Simulation summary

Q: What does PBEsol ΔSCF on r2SCAN+rVV10 geometries give for an N atom (bonded to 2 C and Si) of intact adsorbed SiH2(NEt2)2 on dried a-SiO2 slab with a free OH coverage of 1.4 nm⁻² and strained Si exposed at the surface (at a coverage of 0.69/nm²) (remark: not checked against measurements; one small patch, and a learned potential made the glass; the surface is metastable, as it has a lower form; at best metastable, as a reacted form is lower)?
A: The N 1s CLS relative to N bonded to 2 C and one Si in free bis(diethylamino)silane is 1.06 eV.